First-principles data

adsorbate-free Ru(0001), surface Ru atom (bonded to 9 Ru, and to Si of the adsorbate; level with the adsorbate-free surface's top heavy atom; one of 3 alike) beside reacted SiBr4 (split into BrSi (on Ru) and 3 × Br (on Ru)), areal coverage of 0.99 per square nanometer
functional: RPBE ΔSCF on r2SCAN+rVV10 geometries
remark: its lab check passed, but had no case like this; other products may be lower
Ru 3d5/2 BE (vs. EF, one-point calibration to experiment): 279.62 eV
Ru 3d5/2 relative binding energy (substrate line set to zero): -0.38 eV